Simulation summary

* bimolecular gas-phase exchange TiF₄ + AlI₃ → TiF₃I + AlFI₂: r2SCAN-D4//ωB97X-D3(BJ) (remark: not checked against measurements) enthalpy of reaction at 298 K 4.2 kJ mol⁻¹
* gas-phase reaction ZnMe(OtBu) → ZnMe(OH) + Me2C=CH2: ωB97M(2)//PBE0-D3(BJ) (remark: not checked against measurements) reaction enthalpy at 298 K 61.0 kJ mol⁻¹
* the gas-phase reaction Al(NHtBu)3 → Al(NH2)(NHtBu)2 + Me2C=CH2: ωB97M(2)//PBE0-D3(BJ) (remark: not checked against measurements) reaction enthalpy at 298 K 57.1 kJ mol⁻¹
* the gas-phase ligand exchange HfCl4 + AlH(CH3)2 → HfHCl3 + Al(CH3)2Cl: PW6B95-D3(BJ)//ωB97X-D3(BJ) (remark: not checked against measurements) enthalpy of reaction at 298 K 27.3 kJ mol⁻¹
* gas-phase ligand exchange SiH3N(CH3)2 + AlH3 → SiH4 + AlH2(N(CH3)2): r2SCAN-D4//ωB97X-D3(BJ) (remark: not checked against measurements) enthalpy of reaction at 298 K -60.7 kJ mol⁻¹
* gas-phase protolysis Pt(CH3)2(cod) + HCl → Pt(CH3)(cod)Cl + CH4, cod: 1,5-cyclooctadiene: PBE0-D3(BJ)//ωB97X-D3(BJ) (remark: the same calculation in ωB97M-V missed its lab check on transition metals' reaction enthalpies) enthalpy of reaction at 298 K -123.7 kJ mol⁻¹
* gas-phase reaction Si(CH3)3(NHSi(CH3)3) + Si(OH)(NH2)3 → Si(CH3)3(OSi(NH2)3) + Si(CH3)3(NH2), second reactant: a molecular model of a silanol on nitride; surface modeled: silicon nitride: r2SCAN-D4//ωB97X-D3(BJ) (remark: not checked against measurements) enthalpy of reaction at 298 K -56.5 kJ mol⁻¹
* gas-phase reaction Sn(NEt2)2 → Sn(NHEt)(NEt2) + C2H4: CCSD(T)//PBE0-D3(BJ) (remark: not checked against measurements) reaction enthalpy at 298 K 59.2 kJ mol⁻¹